Computed values

1. alpha-As2Te3 (C2/m), (100) surface: r2SCAN+rVV10 surface energy 0.21 J/m^2
2. CuIn₂Se₃I (Cm): Boltzmann equation in the hybrid HSE06 relative coherence contribution to the lattice thermal conductivity at 300 K (BTE, HSE06) 2.96 %, ratio of maximum to minimum directional lattice thermal conductivity at 300 K from the Boltzmann transport equation with HSE06 2.21, LTC in the most thermally resistive direction at 300 K from the phonon Boltzmann equation at the HSE06 level 1.63 W/m·K, mean relative phonon linewidth at 300 K (BTE, HSE06) 2.92 %, HSE06 lattice thermal conductivity κ_lat at 300 K, averaged over x, y and z 2.45 W/m·K